Computed values

Compound & System & Functional & Remark & Result \\
\hline
dissociative ionization of gas-phase SnH₂I₂ by electron impact to give SnH₂I⁺ + I + 2e⁻ & - & r2SCAN-D4//ωB97X-D3(BJ) & not checked against measurements & thermochemical threshold at 0 K 10.22 eV \\
Si₃N₄ in non-crystalline form & reaction Si-N + H2 → Si-H + H-N of one molecule with one Si-N bond, a single typical 1.74 Å bond between the attacked Si (bound to 4 N) and the leaving N (bound to 3 Si, angles to the bond 93° and 145°) & r2SCAN on r2SCAN+rVV10 geometries & barely checked against measurements; a learned potential made the glass; other bonds change too; probably about 0.2 eV too low, to judge by coupled cluster on molecules; the attacked bond doesn't fully break & relative TS energy ΔE_TS (w.r.t. the gas-phase reactant and guest-free glass) 2.53 eV; reaction barrier measured from the molecule's most stable state beside the bond 1.15 eV \\
adsorbed SiClCH₃ on the Si-terminated (011) facet of PtSi (axes chosen so that b < a < c) & - & RPBE//rev-vdW-DF2 & the same calculation in rev-vdW-DF2 missed its lab check & reaction energy of formation from gaseous CH₄, SiH₄, HCl and H₂ -0.45 eV \\
H–Si(100)(2×1) with one Si–H bond per dimer atom & N atom (in C2H6N; bonded to 2 C, and to Si of the surface) of reacted Sn(NMe2)4 (split into C6H18N3Sn (on Si) and C2H6N (on Si)), at a coverage of 0.85/nm² & PBEsol ΔSCF on r2SCAN+rVV10 geometries & not checked against measurements; other products may be lower & N 1s core-level shift relative to N bonded to 2 C and Sn in gas-phase Sn(NMe2)4 -0.65 eV \\